Computed values

r²SCAN gives PtIr4La8 (C2/m) a field gradient Vzz (Pt) of 5.85 ×10²¹ V/m² and a field gradient's asymmetry (Pt) of 0.34.
r²SCAN predicts that AuPtPdB (R3m) has a field gradient Vzz (Pt) of -9.70 ×10²¹ V/m² and a field gradient's asymmetry (Pt) of 0.00.
r²SCAN predicts that ZnIrZr (Cmcm) has a field gradient Vzz (Ir) of 2.34 ×10²¹ V/m² and a field gradient's asymmetry (Ir) of 0.09.
r²SCAN gives ZnPtNi2 (I-4m2) a field gradient Vzz (Pt) of 5.40 ×10²¹ V/m² and a field gradient's asymmetry (Pt) of 0.00.
r²SCAN gives PtNbB (Cmcm) a field gradient Vzz (B) of -0.16 ×10²¹ V/m², a field gradient's asymmetry (B) of 0.48, a quadrupole coupling size (B) of 0.153 MHz and a highest NQR line (B) of 0.079 MHz.
r²SCAN gives Hf4AuSiC2 (P-6m2) a field gradient Vzz (Au) of -44.2 ×10²¹ V/m², a field gradient's asymmetry (Au) of 0.00, a quadrupole coupling size (Au) of 585 MHz and a highest NQR line (Au) of 293 MHz.
r²SCAN gives PtNiZr (Cmcm) a field gradient Vzz (Pt) of 19.9 ×10²¹ V/m² and a field gradient's asymmetry (Pt) of 0.85.
r²SCAN gives C15 Pt2Pu a field gradient Vzz (Pt) of -23.9 ×10²¹ V/m² and a field gradient's asymmetry (Pt) of 0.08.
r²SCAN predicts that Mg3Ni2PtIn3 (P-62m) has a field gradient Vzz (Pt) of 11.5 ×10²¹ V/m² and a field gradient's asymmetry (Pt) of 0.00.
r²SCAN gives Au2NiZr6 (P-62m) a field gradient Vzz (Au) of 32.8 ×10²¹ V/m² and a field gradient's asymmetry (Au) of 0.00.
r2SCAN+rVV10 gives Pb2HgO6S (P-1) a field gradient Vzz (Hg) of -65.1 ×10²¹ V/m², a field gradient's asymmetry (Hg) of 0.09, a quadrupole coupling size (Hg) of 609 MHz and a highest NQR line (Hg) of 305 MHz.
r²SCAN predicts that Zn4La5Ca (P4/mmm) has a field gradient Vzz (Ca) of 0.80 ×10²¹ V/m², a field gradient's asymmetry (Ca) of 0.00, a quadrupole coupling size (Ca) of 0.791 MHz and a highest NQR line (Ca) of 0.170 MHz.